Calculated properties

With r²SCAN+rVV10, we obtain for Nb₃Te₄ (P6₃/m) a density of 7.20 g/cc, an energy above the lowest-energy combination of other phases of -33 meV/atom, a cohesive energy (E_coh) of 4.89 eV atom⁻¹ and a density of states at the Fermi energy of 0.48 per eV per atom.
Calculations on AlSn2Ge2TaO12 (Cmm2) with r2SCAN yield a density of 6.85 g/cc, an energy above the lowest-energy combination of other phases of 52 meV/atom and a cohesive energy (E_coh) of 5.58 eV atom⁻¹.
Calculations on GdMoO4 (C2/c) with r²SCAN+U yield a density of 6.99 g/cc.
Calculations on CdIn₂GeN₄ (Cmc2₁) with r2SCAN yield a density of 6.81 g/cc, an energy above the lowest-energy combination of other phases of 35 meV/atom and a cohesive energy (E_coh) of 3.68 eV atom⁻¹.
With r²SCAN+rVV10, we obtain for Ag₂CdBi (Pmm2) a density of 10.20 g/cc, an energy above the lowest-energy combination of other phases of 126 meV/atom, a cohesive energy (E_coh) of 2.47 eV atom⁻¹ and a density of states at the Fermi energy of 0.29 per eV per atom.
With r2SCAN, we obtain for ZrRuOsSi (P4/nmm) a density of 11.45 g/cc, an energy above the lowest-energy combination of other phases of 121 meV/atom and a cohesive energy (E_coh) of 6.82 eV atom⁻¹.
Calculations on Zr₂Ru₆B (Fm3̄m) with PBEsol yield a density of 10.46 g/cc, an energy above the lowest-energy combination of other phases of 73 meV/atom and a density of states at the Fermi energy of 1.12 per eV per atom.
Calculations on rock-salt GeSe with r2SCAN yield a density of 5.67 g/cc, a cohesive energy (E_coh) of 3.34 eV atom⁻¹ and a density of states at the Fermi energy of 0.003 per eV per atom. When GeSe (Pnma) is measured, the cohesive energy is 642 kJ/mol (heats of formation). When GeSe (orthorhombic, Pnma) is measured, the density is 5.52 g/cm³.